{"formula": "a-GeO2", "case": "one H2 molecule, at one cell's bottleneck, in a ring of 9 Ge and 9 O atoms, centred 2 Å from the nearest atom of the undisturbed glass, closest contact H to O 2.09 Å", "xc": "r2SCAN+rVV10", "remark": "a learned potential made the glass", "hop length d over the migration barrier [Å]": 3.6, "max. net displacement of a matrix atom in the diffusion jump [Å]": 0.3, "ΔE‡ for that one hop from the shallower to the deeper site (coarser settings) [eV]": 0.24, "saddle-point energy of that single hop relative to its lower-energy endpoint (lower-precision settings) [eV]": 0.45}
{"formula": "manganese replacing ruthenium at a Σ9 (221)/[1-10] symmetrical tilt grain boundary in RuAl with the CsCl structure", "case": "3.75 solute atoms per nm²", "xc": "DFT (LDA)", "magnetic moment of the Mn impurity [μB]": 2.98}
{"formula": "non-crystalline Ga-Zn oxide of metal composition Ga:Zn = 1:5", "case": "O atom (neighbours Zn at 1.96 Å (which has 4 O), Zn at 1.99 Å (3 O), Zn at 2.06 Å (4 O), Zn at 2.10 Å (5 O); 2.49 Å from the defect) at an O vacancy (charge 0; the missing O was bonded to 1 Ga and 2 Zn; nearest metals Zn at 1.6 Å, Zn at 1.6 Å, Ga at 1.6 Å, Zn at 3.2 Å and Zn at 3.4 Å), 1 eV broadening, energy scale calibrated to ZnO's measured peak", "xc": "r2SCAN with half a core hole", "remark": "such values missed their lab check; a learned potential made the glass", "onset energy of the oxygen K-edge NEXAFS spectrum at the 0.25 Mb level [eV]": 530.86, "O K-edge absorption centroid position in the 528–548 eV window [eV]": 538.78, "photon energy of the 1st of 3 absorption maxima at the oxygen K edge [eV]": 534.6, "absorption peak position E_peak at the O K edge (peak 2 of 3) [eV]": 540.2, "O K-edge absorption peak energy (3rd of 3 peaks) [eV]": 542.9}
{"formula": "amorphous AlOF", "case": "ligand transfer F* + HCOOH → HCOO* + HF, which hands HCOO to a top Al atom (originally bonded to 4 F and 2 O), 1.39 nm² cell", "xc": "transition-state theory on RPBE//r2SCAN+rVV10", "remark": "r2SCAN+rVV10 missed its lab check on barriers; a higher saddle may lie on the way; one site of one small amorphous model; other bonds change too; the barrier may be largely the molecule's release from another site; the products lie above the transition state; the starting site has a lower form", "log10 of the rate constant (s⁻¹) from the adsorbed state at 150 °C": -18.9, "log10 of the rate constant (s⁻¹) from the adsorbed state at 250 °C": -12.8, "log10 of the rate constant (s⁻¹) from the adsorbed state at 350 °C": -8.7}